{"compound": "reaction Ir(MeCp)(chd)* → Ir(MeCp)* + chd* on Ir(111) precovered with 5.6 CO per nm²", "system": "1.61 nm² cell, chd: 1,3-cyclohexadiene", "method": "harmonic transition-state theory on RPBE//rev-vdW-DF2", "remark": "any barrier to entering the layer is left out; DFT didn't follow the whole path; may be too fast, as any rise to the separated fragments isn't counted", "log₁₀ of the reaction probability per gas-surface collision at 300 °C, without blocking by the layer": -29.0}
{"compound": "diffusion of the interstitial F along the coincidence interface of tetragonal MoSi2(110) with Si-terminated 3C-SiC(111)", "system": "matched at 4:9 surface cells, rotated by 0.1°, SiC strained by -2% and -2.3%", "method": "r²SCAN", "remark": "this method missed its lab check; an idealized interface", "segregation energy referenced to the identical defect in bulk MoSi2 (negative values favor segregation) [eV]": -4.63}
{"compound": "antipolar orthorhombic (Pbca) Hf0.5Zr0.5O2 with La on 6.25% of the cation sites and Ta on 6.25% of the cation sites", "system": "clamped to the polar phase's (001) plane at 0% biaxial strain, in its own lowest orientation, one quasi-random Hf14Zr14La2Ta2O64 cell", "method": "r2SCAN+rVV10", "remark": "not checked against measurements", "total energy difference with respect to the Pca2_1 ferroelectric film [meV per formula unit]": -14.8}
{"compound": "clean Cu(100) surface", "system": "I atom (bonded to 4 Cu of the surface; one of 2 alike) of reacted SiH2I2 (split into SiH2 (on Cu) and 2 × I (on Cu)), coverage 0.99 per nm²", "method": "r2SCAN ΔSCF on r2SCAN+rVV10 geometries", "remark": "its lab check passed, but had no case like this; other products may be lower", "I 3d5/2 binding energy (referenced to the Fermi level, calibrated to one measured line) [eV]": 619.60}
{"compound": "MFM capacitor at 0 V (ferroelectric: Pca21 Hf0.5Zr0.5O2 (001), both electrodes: Si-terminated CoSi2 (001))", "system": "8 cation planes thick, ordered alloy, fluorite-type CoSi2 strained to fit the film, abrupt single-domain model, polarization counted from cubic fluorite, with 1/2 O removed for each outermost cation at its top interface", "method": "RPBE on r2SCAN+rVV10 geometries", "remark": "not checked against measurements; the electrode is strained by up to 5.1%", "average electron barrier of the two contacts, poled up minus poled down [eV]": -0.26, "Eup − E_down per unit area [J/m2]": 0.09}
{"compound": "single Bi atom adsorbed at an A-type, square-microfaceted step of Re(0001)", "method": "transition-state theory on RPBE with r2SCAN+rVV10's prefactor", "remark": "the same calculation in r2SCAN+rVV10 missed its lab check on barriers", "k_edge per path for hopping along the step foot (T = 25 °C) [s⁻¹]": 5.7, "k_edge per path for hopping along the step foot (T = 100 °C) [s⁻¹]": 1200, "k_edge per path for hopping along the step foot (T = 250 °C) [s⁻¹]": 570000, "k_edge per path for hopping along the step foot (T = 400 °C) [s⁻¹]": 1.7e+07}
{"compound": "monoclinic hafnium oxide", "system": "Sn_Hf-S_O complex, charge +2, on the O site with 3 Hf at 2.04 to 2.14 Å, atom: Hf with 6 O at 2.02 to 2.27 Å and 1 S at 2.48 Å, 2.3 Å from the defect", "method": "r²SCAN", "ground-state Bader charge of Hf [e]": 2.55, "change in Hf Bader charge relative to the perfect crystal [e]": -0.10}
{"compound": "α-cristobalite SiO2(101) with 4.9 single silanols per nm²", "system": "Si atom (in Cl2HO3Si; bonded to O and 2 Cl, and to O of the surface) of the adsorbed product of the step O-SiHCl2* + O3 → O-SiCl2(OOOH)* (earlier: SiHCl3 binds at O-H and loses Cl as HCl), coverage 0.61 per nm²", "method": "PBEsol ΔSCF on r2SCAN+rVV10 geometries", "remark": "not checked against measurements; the product may have lower forms", "Si 2p3/2 core-level shift relative to Si bonded to H and 3 Cl in gas-phase SiHCl3 [eV]": -0.50}
{"compound": "gaseous Sb(NEtMe)2(OH)", "system": "name: bis(ethylmethylamido)(hydroxo)antimony", "method": "G0W0@ωB97X-D3(BJ)//ωB97X-D3(BJ)", "ionization energy of occupied level 1, counted from the highest, degenerate levels grouped [eV]": 8.1}
{"compound": "α-arsenic telluride", "space_group": "C2/m", "system": "vanadium-on-arsenic substitution, on the 4i site with 6 Te neighbours at a mean 2.87 Å", "method": "r2SCAN+rVV10 with HSE06 band edges", "remark": "such peaks were too low in GaN; this method missed its lab check on levels", "free-to-bound emission peak (radiative hole capture, initial q = -1) [eV]": 0.38}
{"compound": "GaN(0001) with 3 F per 4 outermost Ga atoms", "system": "top Ga atom (originally bonded to 3 N and 3 F) carrying 2 OCH3 (the surface has 2 F fewer), 1.40 nm² cell", "method": "r2SCAN+rVV10", "remark": "the polar slab has an unscreened field", "Bader charge on Ga [e]": 1.86, "total Bader charge on the ligands [e]": -1.22, "outward shift of the Ga atom [Å]": -0.04, "length of the shortest bond between Ga and a surface atom [Å]": 1.97, "number of surface atoms still bonded to the Ga atom": 4}
{"compound": "a Ge dangling bond (backed by three Ge) near the interface of GeO2 on Ge(110)", "system": "0.7 Å into the Ge from interface 2", "method": "HSE06", "remark": "one site in one model; shallow levels aren't counted", "ground-state charge state in the p-type limit (EF at the Ge VBM) [e]": 0.00, "thermodynamically stable charge state for EF at the Ge CBM [e]": -1}
{"compound": "hydroxylated bixbyite Y2O3(111), with 3.1 bridging OH per nm²", "system": "C atom (in C5H7O2; bonded to O and 2 C; one of 2 alike) of reacted acetylacetone (enol) (split into C5H7O2 (on Y) and H (on O)), coverage 0.52 per nm²", "method": "PBEsol ΔSCF on r2SCAN+rVV10 geometries", "remark": "its lab check passed, but had no case like this; other products may be lower; less sure, as electrons probably drifted into a level that the hole pulls down", "EB(C 1s) (adsorbate-free surface E_vac = 0, calibrated to one experimental line) [eV]": 291.11}
{"compound": "Al2O3-covered Al0.25Ga0.75N(0001)", "system": "Ga atom (bonded to 4 N at 1.92 to 1.97 Å; 3.7 Å from the defect's centre; 4.1 Å into the Al0.25Ga0.75N from the interface at the N face (000-1) of Al0.25Ga0.75N) at interstitial H (charge -1; 4.8 Å into the Al0.25Ga0.75N from the interface at the N face (000-1) of Al0.25Ga0.75N) in a stack", "method": "HSE06 ΔSCF", "remark": "atoms' shifts narrowly missed their lab check; one small model of the interface; the glass has partly ordered", "Ga 2p core-level shift (CLS) from the mean binding energy inside the Al0.25Ga0.75N in the absence of the defect [eV]": -0.40}
{"compound": "Cl diffusion along the (11-21)[1-100] symmetric tilt grain boundary in hcp Ru", "method": "RPBE", "remark": "the same calculation in r2SCAN missed its lab check", "activation enthalpy of diffusion in the [1-100] direction, including any defect formation enthalpy [eV]": 2.75, "activation enthalpy of diffusion in the [11-2-6] direction, including any defect formation enthalpy [eV]": 2.89, "minimum activation energy over directions, referenced to bulk diffusion [eV]": -1.07, "activation energy of the triple product sδD_gb minus that of bulk diffusion (easiest direction) [eV]": -2.08}
{"compound": "amorphous Ga-Zn oxide (Ga:Zn = 5:1)", "system": "O atom (of a hydroxyl; neighbours Ga at 1.92 Å (which has 5 O), Ga at 1.94 Å (4 O); H at 0.988 Å; 0.99 Å from the defect) at an O vacancy holding two H (charge +2; as one H on metal and a hydroxyl; the missing O was bonded to 3 Ga; nearest metals Ga at 1.9 Å, Ga at 2.0 Å, Ga at 2.1 Å, Zn at 3.0 Å and Ga at 3.1 Å)", "method": "HSE06 on r2SCAN geometries", "remark": "such values missed their lab check; a learned potential made the glass", "¹⁷O quadrupole coupling C_Q (eQV_zz/h) [MHz]": 7.12, "asymmetry parameter η of the electric field gradient tensor": 0.48}
{"compound": "SiMe3(NMe2) adsorbed on bare α-Al2O3(1-102)", "system": "coverage 0.82 per nm², intact", "method": "ωB97M-V//r2SCAN+rVV10", "remark": "not checked against measurements", "E_ads (negative for stable adsorption) [eV]": -1.93}
{"compound": "reaction Al(CH3CH(CH2)CH3)2(Me-amd)* → Al(CH3CH(CH2)CH3)2* + Me-amd* on Al-terminated NiAl(100)", "system": "Me-amd: N,N'-dimethylacetamidinate", "method": "rev-vdW-DF2", "remark": "this method missed its lab check", "forward activation barrier from the adsorbed reactant [eV]": 0.57, "transition-state energy referenced to the vapour-phase reactant [eV]": -2.51}
{"compound": "short-circuited metal-insulator-metal stack (metal: Mo(110), insulator: wurtzite Al0.67Sc0.33N(0001))", "system": "8 cation planes thick, ordered alloy with zigzag chains of the rarer cation, bcc Mo strained to fit the film, single domain, with Si in place of all the outermost cations at its top interface", "method": "RPBE on r2SCAN+rVV10 geometries", "remark": "not checked against measurements; an interface reacted", "average electron barrier of the two contacts, poled up minus poled down [eV]": 0.42, "Eup − E_down per unit area [J/m2]": -0.25}
{"compound": "cleavage of the Si-Si linkage in the Si:C cluster model SiF3-SiH2CH3 by aqueous OH⁻", "system": "3 further explicit waters, etchant at 1 mol/L, associative path", "method": "DLPNO-CCSD(T)/CBS//B3LYP-D4 plus ωB97M-V/SMD solvation", "remark": "this method missed its lab check", "G_rel of the 1st TS (Si–O formation with 2-fold H transfer, 25 °C, separated reactants as reference) [kJ/mol]": 44.2, "relative free energy ΔG of the adduct IM1 at 25 °C (separated reactants taken as zero) [kJ/mol]": -57.2, "relative Gibbs energy of TS2 (Si-Si cleavage, 25 °C, separated reactants = 0) [kJ/mol]": 40.5, "G_rel of intermediate 2 after bond scission and attachment of a new group to the center (25 °C, reference: separated reactants) [kJ/mol]": 24.9, "Gibbs free energy of TS3 (2 H transfers) relative to the separated reactants at 25 °C [kJ/mol]": 33.3, "Gibbs free energy change from the separated reactants to the product complex at 25 °C [kJ/mol]": -174.1}
{"compound": "Ga_As near the interface of Al2O3 on GaAs(001) with As termination", "system": "1.5 Å into the GaAs from interface 2, the lower As-terminated (001) face of GaAs against Al2O3, at a site bonded to 1 Al + 1 As + 2 Ga", "method": "HSE06", "remark": "one site in one model; this method missed its lab check", "vertical charge transition level above the GaAs VBM (charge -1 → -2) [eV]": 1.18, "relaxation energy after the vertical transition from charge -1 to -2 [eV]": 0.32, "vertical charge transition level above the GaAs VBM (charge -2 → -1) [eV]": 0.57, "relaxation energy after the vertical transition from charge -2 to -1 [eV]": 0.30, "configuration coordinate displacement ΔQ for the -1/-2 transition [amu^½ Å]": 3.5}
{"compound": "gold (100) surface, bare before adsorption, with 5.9 × 10¹⁴ Cl atoms/cm² adsorbed", "system": "removal of one surface atom as Au(g), 1.34 nm² cell", "method": "RPBE//r2SCAN+rVV10", "remark": "not checked against measurements; an upper bound", "energy of removal at the most favourable site found, using surface ligands where any are needed [eV]": 2.59}
{"compound": "Zr-site Al near the a-ZrO2/a-Al2O3 interface", "system": "4.7 Å into the amorphous ZrO2 from interface 1, at a site bonded to 6 O", "method": "HSE06", "remark": "one site in one model; a metastable level; the glass itself may hold the carrier; this method missed its lab check", "Et − Ev (0/-1), a-ZrO2 [eV]": 0.84, "EC − Et (0/-1, a-ZrO2) [eV]": 4.23, "Et − Ev (0/-1), a-Al2O3 [eV]": 0.86, "EC − Et (0/-1, a-Al2O3) [eV]": 4.57}
{"compound": "4H-silicon carbide", "space_group": "P63mc", "system": "Pd_Si center, 4H polytype, charge -1, spin 3/2, on the hexagonal site of Si, about C3v symmetry, nucleus: C with 4 Si at 1.87 to 1.90 Å, 4.79 Å from the atom with the most spin, mean of 3 alike", "method": "PBEsol on HSE06 geometries", "A_iso(¹³C) [MHz]": 3.94, "¹³C anisotropic hyperfine parameter b (A∥ = a + 2b) [MHz]": 0.72, "Voronoi atomic spin population ρ [electrons]": 0.020}
{"compound": "cubic HfN (hafnium nitride)", "space_group": "Fm-3m", "system": "Rh_i center", "method": "RPBE on r2SCAN geometries", "remark": "not checked against measurements; it pushes an atom of N off its site", "heat of solution of Rh from bulk rhodium [eV]": 7.73}
{"compound": "vacancy-compensated Tb-doped Pca2₁ HfO2, Tb on 6.25% of cation sites and vacancies on 1.56% of O sites", "system": "stress-free, one quasi-random Hf30Tb2O63 cell, uniform polarization reversal with the polar and spacer layers swapping roles", "method": "r2SCAN+rVV10", "mean anion displacement relative to the cations [Å]": 0.540, "effective anion charge averaged over the switching path [e]": -1.94}
{"compound": "one N2 molecule on free-standing graphene with a 16-atom hole (four rings, fused as in pyrene) whose 10 rim atoms are replaced by O", "method": "rev-vdW-DF2 on r2SCAN+rVV10 geometries", "remark": "r2SCAN+rVV10 missed its lab check on the few such cases measured", "physisorption energy E_phys (negative if exothermic) [eV]": -0.103}
{"compound": "Al2O3/4H-SiC(0001)", "system": "O atom (bonded to 1 C at 1.45 Å and 1 Al at 1.76 Å with an angle of 138°; 2.4 Å from the defect's centre; 0.6 Å into the amorphous Al2O3 from the interface at the C face (000-1) of 4H-SiC) at an O vacancy (charge 0; 1.8 Å into the amorphous Al2O3 from the interface at the C face (000-1) of 4H-SiC) in a stack", "method": "r2SCAN ΔSCF on HSE06 geometries", "remark": "atoms' shifts narrowly missed their lab check; one small model of the interface", "core-level shift (CLS) of O 1s from its mean binding energy inside the pristine (defect-free) amorphous Al2O3 [eV]": -0.30}
{"compound": "aqueous acid attack by H3O⁺ on cluster-modeled SnO2 (Sn(OH)3-OSn(OH)3) with hydrolytic Sn-O bond rupture", "system": "3 further explicit waters, etchant at 1 mol/L, hydrolysis", "method": "PBE0-D3(BJ)/SMD//B3LYP-D4", "remark": "this method missed its lab check; the change with temperature is unreliable; the metal has fewer neighbors than in many solids, so may react far more easily than its film; the metal may hold too few waters; ωB97M-V's barriers on metals are below measured ones; forms with a further bridge, which can be much lower, were left out", "log10(k_Eyring/s⁻¹) per bond at 80 °C with 1 mol/L etchant": 6.7, "log10(k_Eyring/s⁻¹) per bond at 160 °C with 1 mol/L etchant": 7.6}
{"compound": "ordered Hf0.5Zr0.5O2", "space_group": "Pc", "system": "Cr_Hf center, polar orthorhombic phase, Hf and Zr in alternate (001) planes, charge +1, spin 1/2, about C1 symmetry, nucleus: Cr with 6 O at 1.61 to 2.13 Å, part of the defect and with the most spin", "method": "HSE06", "remark": "not checked against measurements; may be spin-contaminated", "⁵³Cr quadrupolar coupling constant CQ [MHz]": -18.7, "ηQ": 0.70}
{"compound": "hydroxylated (111) surface of bixbyite-type In2O3 with a bridging OH coverage of 3.4 nm⁻²", "system": "surface In atom (bonded to 6 O; 1.7 Å below the adsorbate-free surface's top heavy atom) beside reacted acetylacetone (enol) (split into C5H7O2 (on In) and H (on O)), coverage 0.56 per nm²", "method": "HSE06 ΔSCF on r2SCAN+rVV10 geometries", "remark": "its calibration, in a metal, may not carry over; other products may be lower", "EB(In 3d5/2) (adsorbate-free surface E_vac = 0, calibrated to one experimental line) [eV]": 448.55}
{"compound": "clean m-ZrO2(-111)", "system": "Cl atom (in Cl3Si; bonded to Si, and to Zr of the surface; Cl-Si 2.26 Å, Cl-surface Zr 2.66 Å) of the adsorbed product of the step SiCl3* → SiCl2* + Cl* (earlier: Si2Cl6 dissociates at its bond to SiCl3; SiCl3 = trichlorosilyl), coverage 0.75 per nm²", "method": "r2SCAN ΔSCF on r2SCAN+rVV10 geometries", "remark": "not checked against measurements; the product may have lower forms", "Cl 2p3/2 binding energy shift relative to Cl bonded to Si in gas-phase Si2Cl6 [eV]": -2.34, "initial-state contribution to the chlorine 2p3/2 chemical shift from chlorine bonded to silicon in Si2Cl6 vapour [eV]": -0.76, "final-state contribution to the Cl 2p3/2 core-level shift relative to Cl bonded to Si in gas-phase Si2Cl6 [eV]": -1.58}